Computed values

[DFT (r2SCAN)] beta-Ga2O3 (space group C2/m), S on O's site next to Zn on Ga's site, charge +1, on the O site with 3 Ga at 1.84 to 1.94 Å and the Ga site with 6 O at 1.94 to 2.07 Å (remark: such values missed their lab check, which had only other elements): initial-state Ga 2p BE shift vs. pristine bulk (one atom, 5.6 Å from defect center) = 0.84 eV
[HSE06 on r2SCAN+rVV10 geometries] lanthanum and tantalum co-doped ZrO2, monoclinic P21/c polymorph, 6.25% and 6.25% of cation sites respectively, on a (001) polar-phase template at 0% epitaxial strain, in its own energetically favored orientation, one Zr28La2Ta2O64 quasirandom configuration (remark: not checked against measurements): offset of the highest occupied level from that of the polar Pca2_1 film, aligned at the anions = -0.05 eV, conduction band minimum relative to that of the polar Pca21 film (aligned at the anions) = -0.14 eV
[DFT (r2SCAN)] ZnTe (F-43m) with I replacing 1.56% of the Te atoms (2.8×10²⁰ cm⁻³), ordered neutral dopants, r2SCAN+rVV10 lattice parameters of the pristine host, spin-orbit coupling neglected (remark: the same calculation in HSE06 missed its lab check; the sampled k-points may miss some valleys): increase in the optical gap ΔEg,opt (undoped host, equal electron density in jellium) = 0.530 eV, m*_opt (undoped host + jellium, same electron concentration) = 0.231 m_0, bare plasma energy of the jellium-doped host at the same electron density = 1.29 eV
[r2SCAN on r2SCAN+rVV10 geometries] clean Cu(100) surface, intact adsorbed HfCl4, 0.99 nm⁻² coverage: work function of the adsorbate-covered surface = 4.81 eV
[optB88-vdW//rev-vdW-DF2] SiH3Cl* → SiH3* + Cl* on Ni/Si-terminated NiSi(111) with 1.9 acac per nm², 1.54 nm² cell, acac: acetylacetonate (remark: the same calculation in rev-vdW-DF2 missed its lab check on clean surfaces' barriers; getting through the layer probably has a higher barrier): ETS − EIS, with the adsorbed reactant as initial state = 0.34 eV, reverse activation energy relative to the separately adsorbed products = 1.39 eV, apparent activation energy relative to the gas-phase reactant = -0.23 eV
[DFT (r2SCAN)] polar Pca2₁ HfO2 with cation-site fractions of 6.25% Ca and 12.5% Ta, mechanically free, single SQS configuration Hf26Ta4Ca2O64, uniform polarization flip, spacer layers turn polar and polar layers turn into spacers (remark: not checked against measurements): ferroelectric switching barrier = 41.9 meV per formula unit, ΔE between final and initial polarization states, E_final − E_initial, with dopants kept on their original sites = 4.5 meV per formula unit, Psp (half the switching charge along c) = 51.1 μC/cm²
[rev-vdW-DF2] bare La2O3(0001) in its hexagonal polymorph, ordered monolayer of the thiol C10H5F17S (R-SH → RS* + H*, R = 1H,1H,2H,2H-perfluorodecyl, H* on a surface anion), molecular coverage 2.49 nm⁻², 1 per periodic cell (remark: includes a rearrangement of the surface): N_gauche in the tails = 0 per cell, ⟨N_bonds⟩ (molecule–surface) = 3 per molecule, mean molecule–substrate sulfur–lanthanum bond distance = 3.10 Å
[hybrid DFT (HSE06)] near-interfacial H_i defect in an a-La2O3/a-HfO2 stack, 0.7 Å from interface 1 in a-La2O3, bonded to 1 O for q = +1 and to 1 Hf + 2 La for q = -1 (remark: one site in one model): net spin polarization N↑ − N↓ in charge state 0 = 1 Bohr magnetons, shortest bond length of the H atom, to Hf, charge state 0 = 2.190 Å, net atomic charge on the H atom from IAO population analysis, charge state 0 = -0.04 e, Hirshfeld spin moment of the O atom carrying the most spin, charge state 0 = 0.42 Bohr magnetons
[transition-state theory on HSE06-D3(BJ)//r2SCAN+rVV10] (2×1)-reconstructed Ge(100) surface with each dimer atom capped by a single H, etch step (*Ge)2(*GeH)GeF + H2O(g) → (*Ge)2GeF(OH) + *GeH2 (H2O breaking the Ge-Ge dimer bond), 1.28 nm² surface cell (remark: r2SCAN+rVV10 missed its lab check on barriers): log₁₀ of the surface reaction rate constant k (s⁻¹) from the adsorbed state at 25 °C = -8.6, log₁₀ of the surface reaction rate constant k (s⁻¹) from the adsorbed state at 250 °C = -0.1, log₁₀ of the surface reaction rate constant k (s⁻¹) from the adsorbed state at 600 °C = 4.3
[rev-vdW-DF2] bare Ir(111) surface, ordered monolayer of the phosphonic acid C8H19O3P (R-PO(OH)2 → RPO3* + H2, R = octyl), molecular coverage 5.24 nm⁻², 1 per periodic cell (remark: not checked against measurements): work function of the surface without the monolayer = 5.79 eV
[HSE06 at r2SCAN's lattice] c-boron arsenide, As_{B}–H_{i}, charge state -1, C_3v symmetry: d(H–As) at the defect (64-atom host supercell, 1 k-point) = 1.593 Å
[hybrid DFT (HSE06)] monoclinic hafnia (space group #14), C_{O}–Li_{i}, charge 0, spin 1/2, on the O site with 4 Hf at a mean 2.20 Å, about C1 symmetry, nucleus: O with 4 Hf at 2.15 to 2.22 Å, 2.71 Å from the atom with the most spin: isotropic part of the ¹⁷O hyperfine tensor = -6.47 MHz, ¹⁷O anisotropic HFCC A_aniso (A∥ = A_iso + 2A_aniso) = -3.62 MHz, oxygen-17 quadrupole coupling constant (QCC) = -0.69 MHz, asymmetry parameter η = 0.65, spin-up minus spin-down electron count in the atom's Voronoi cell = 0.021 electrons, site-projected net spin of s character (PAW sphere) = 0.001 electrons
[ωB97M-V/SMD//B3LYP-D4] Si-H bond oxidation by H2O2 with HF in aqueous solution, SiH2(GeH3)-H cluster model of SiGe, extra explicit H2O: 3, etchant: 1 M and preassociated, oxidation: multistep (remark: this method missed its lab check): gas-phase electronic energy term in the Gibbs free energy barrier ΔG‡ at 25 °C = 115.5 kJ mol⁻¹, solvation part of ΔG_act (continuum model, T = 25 °C) = -17.9 kJ mol⁻¹, zero-point vibrational energy (ZPVE) contribution to the Gibbs energy of activation at 25 °C = -2.5 kJ mol⁻¹, thermal enthalpy correction to ΔG‡ (excluding ZPE) at 25 °C = 0.9 kJ mol⁻¹, entropic contribution (−TΔS‡) to the Gibbs free energy of activation at 25 °C = 45.0 kJ mol⁻¹
[ωB97M-V/SMD//B3LYP-D4 with no outer waters] [Ir(C2H8N2)(H2O)4]³⁺ in aqueous solution, octahedral, singlet, ligand bound by 2 amine N; ligand, in any protonation state: ethylenediamine: WBO_min(Ir–N_amine, ligand) = 0.54, max Ir–N(amine, ligand) WBI = 0.55, lowest Ir–OH2 Wiberg bond index = 0.30, maximum iridium–water bond order (Wiberg) = 0.38
[DFT (r2SCAN)] non-crystalline In-Zn oxide of metal composition In:Zn = 1:2, H atom (neighbours Zn at 1.62 Å (which has 3 O), In at 2.12 Å (4 O); nearest O at 2.73 and 2.83 Å) at an O vacancy holding two H (charge 0; as two H on metals; the missing O was bonded to 2 In and 2 Zn; nearest metals Zn at 1.9 Å, In at 2.4 Å, Zn at 2.6 Å, In at 2.8 Å and Zn at 3.0 Å) (remark: such values missed their lab check, which had only other elements; a learned potential made the glass): ²H QCC (C_Q) = 0.049 MHz, electric field gradient asymmetry parameter = 0.51
[r2SCAN+rVV10] layered hexagonal (held flat) Al0.67Sc0.33N with Zn on 4.17% of the cation sites and Si on 4.17% of the cation sites, stress-free, one quasi-random Al28Sc16Si2Zn2N48 cell: mean Bader net atomic charge on aluminum = 2.51 e, mean Bader net atomic charge on scandium = 1.88 e, mean Bader net atomic charge on silicon = 3.11 e, mean Bader net atomic charge on zinc = 1.09 e, mean Bader net atomic charge on nitrogen = -2.27 e
[DFT-PBEsol] antipolar orthorhombic (Pbca) ZrO2, clamped to the polar phase's (011) plane at +2% biaxial strain, in its own lowest orientation (remark: not checked against measurements): calculated band gap = 3.73 eV
[hybrid DFT (HSE06)] wurtzite aluminum nitride (space group #186), Be_{Al}–Sc_{Al}, charge +1, spin 1, about C1 symmetry, nucleus: N with 3 Al at 1.89 Å, with the most spin: smallest-magnitude principal value of the ¹⁴N hyperfine tensor = -6.94 MHz, principal component of A(¹⁴N) with the second-largest magnitude = -6.97 MHz, largest-magnitude principal value of the ¹⁴N hyperfine tensor = 46.0 MHz, core-polarization contribution to the ¹⁴N isotropic hyperfine coupling constant = -17.5 MHz
[PBEsol on rescaled r2SCAN geometries] Ti2CN (space group I41/amd), Cl trapped at a vacancy of Ti, Cl next to 5 Ti and 4 C and 5 N, host C displaced off the lattice sites (remark: not checked against measurements; the lowest interstitial has a host atom off its site, which may take a high barrier to reach; in the undisturbed crystal it would dissolve less, bind to vacancies much more strongly and perhaps move faster; the small cell strains the interstitial, raising its energy): Eb of interstitial Cl to the vacancy (no ZPE, Eb > 0 for attraction) = 5.77 eV, Eb(Cl–vacancy) for interstitial Cl (positive = bound, incl. r²SCAN ZPE) = 5.78 eV
[HSE06 ΔSCF on r2SCAN+rVV10 geometries] hydroxylated cubic bixbyite In2O3(111) (3.4 bridging OH/nm²), surface O atom (bonded to In, and to Sn of the adsorbate; accepting an H bond from O; 0.7 Å above the adsorbate-free surface's top heavy atom) beside the adsorbed product of the step O-H* + Sn(NMe2)4 → O-Sn(NMe2)3* + HNMe2, 0.56 nm⁻² coverage (remark: its lab check passed, but had no case like this; the product may have lower forms): O 1s BE (vs. E_vac of the adsorbate-free surface, one-point calibration to experiment) = 534.06 eV, O 1s core-level shift with respect to the substrate line = 0.23 eV
[PBEsol on r2SCAN+rVV10 geometries] Be-alloyed rock-salt CaO containing 2 Be in place of Ca per 16 formula units, unstressed P-1 structure, one quasi-random configuration, a ≤ b ≤ c in pseudocubic notation (remark: not checked against measurements): average beryllium Born charge along a = 1.77 e, mean Be BEC along b = 1.69 e, site-averaged BEC of Be along c = 1.61 e, average calcium Born charge along a = 2.32 e, mean Ca BEC along b = 2.33 e, site-averaged BEC of Ca along c = 2.34 e
[ωB97M-V/C-PCM//B3LYP-D4] the aqueous cleavage of the Ge-Si bond of Ge(SiH3)3-SiH3 (a cluster model of SiGe) by OH⁻ with N(CH3)4⁺, 3 further explicit waters, etchant at 1 mol/L, its parts already together, direct path with no adduct (remark: this method missed its lab check; the change with temperature is unreliable; ωB97M-V's barriers for Ge and SiGe are far above those from measured etch rates): log10 of the pseudo-first-order Eyring rate constant per bond in s⁻¹ at 80 °C and 1 mol/L preassociated etchant = -7.2
[r2SCAN+rVV10] Br adsorbed on clean Rh(111), coverage 16.1 nm⁻², 0.75 nm² surface cell (remark: a rebuilt layer, which a real surface needn't reach; r2SCAN+rVV10's magnetism here may be an artefact; this method missed its lab check on level shifts): vacuum level relative to the Fermi level = 6.80 eV, change in work function from the unmodified surface = 1.56 eV
[r2SCAN+rVV10 + transition-state theory with a kT/h prefactor] oxygen vacancy near the interface of nitridation-treated SiO2 on the polar surfaces of 4H-SiC, 0.4 Å into the amorphous SiO2 from interface 1, the Si face, (0001), of 4H-SiC against nitrided SiO2, total charge 0, reaction: Si-Si + HF → Si-F + H-Si (remark: one path at one site in one model; may include a change elsewhere in the stack; not checked against measurements): log10(kf/s⁻¹) with zero-point energy correction at 125 °C = 2.4, log10(kf/s⁻¹) with zero-point energy correction at 400 °C = 6.9, log10 kr (s⁻¹, ZPE-corrected, T = 125 °C) = -16.7, log10 kr (s⁻¹, ZPE-corrected, T = 400 °C) = -4.4
[PBE0-D3(BJ)//ωB97X-D3(BJ)] reactant complex of the gas-phase ligand exchange SiH(CH3)2(N(CH3)2) + BH3 → SiH2(CH3)(N(CH3)2) + BH2CH3, in the singlet electronic state (remark: not checked against measurements): enthalpy at 298 K with respect to the infinitely separated reactants = -147.3 kJ mol⁻¹
[r2SCAN + T-matrix and Boltzmann transport] cubic indium(III) phosphide (space group #216), Sr_{In} defect, charge state -1, free-carrier scattering neglected, defect concentration 1 × 10²⁰ cm⁻³ (remark: this method missed its lab check on dopants that give free carriers; the defect's scattering is probably a little low): lattice thermal conductivity at 300 K with defect scattering from force-constant changes only = 20.7 W m⁻¹ K⁻¹
[BEEF-vdW on rev-vdW-DF2 geometries] bare Ni(111) surface, ordered monolayer of the phosphonic acid C2H7O3P (R-PO(OH)2 → RPO3H* + ½ H2, R = ethyl), molecular coverage 3.21 nm⁻², 1 per periodic cell (remark: not checked against measurements; uncertain by about 0.2 μB): FM slab spin moment difference, coated minus uncoated = 0.2 μB per molecule
[HSE06 on r2SCAN+rVV10 geometries] Mg/Zr co-doped zinc-blende Al0.75Sc0.25N (2.08% Mg and 2.08% Zr, as fractions of cation sites), zero external stress, random alloy modelled by one Al34Sc12ZrMgN48 SQS (remark: this method missed its lab check): calculated band gap (counting any defect levels) = 3.75 eV
[B3LYP-D4/C-PCM] Si–Ge bond oxidation in Si(GeH3)(OH)2-GeH3 (SiGe cluster model) by aqueous H2SO5, extra explicit H2O: 3, etchant: 1 M and preassociated, oxidation: multistep (remark: this method missed its lab check; ωB97M-V's barriers for Ge and SiGe are far above those from measured etch rates): free-energy increase ΔG at 25 °C between the two states identified by ωB97M-V as setting the barrier = 63.7 kJ mol⁻¹
[rev-vdW-DF2] gaseous MgC8H18, the monomer of Mg2(tBu)4, from the crystal with space group P21/c, Z = 4 per primitive cell: dipole moment = 0.00 D
[LAK on r2SCAN geometries] non-crystalline In-Zn oxide of metal composition In:Zn = 5:1, H atom (of a hydroxyl; nearest O at 0.983 and 1.95 Å; its O has In at 2.15 Å (which has 5 O), In at 2.23 Å (5 O), In at 2.44 Å (6 O)) at interstitial H (charge +1; as a hydroxyl; nearest metals In at 2.6 Å, In at 2.8 Å, In at 2.9 Å, In at 2.9 Å and In at 3.1 Å) (remark: such values missed their lab check, which had only other elements; a learned potential made the glass): ²H QCC (C_Q) = 0.243 MHz, electric field gradient asymmetry parameter = 0.04
[DFT-PBEsol] C diffusion along the Σ7 (321)[-111] symmetric tilt grain boundary in bcc Mo (remark: the same calculation in r2SCAN missed its lab check): energy of substitutional C relative to the lowest-energy C configuration there = 1.36 eV, excess energy of C on an interstitial site over the most favorable C configuration there = 0.00 eV